With r²SCAN+rVV10, we obtain for H-covered InP(110) at a coverage of 10.9 H atoms/nm², starting from the clean surface (1.47 nm^2 surface supercell) (remark: a rebuilt layer, which a real surface needn't reach; from a provisional projection) a H-In ICOHP (avg.), added H attached to 1 In of -5.07 eV and a mean hydrogen–indium bond order (ICOBI) for added hydrogen bound to 1 In of 0.90.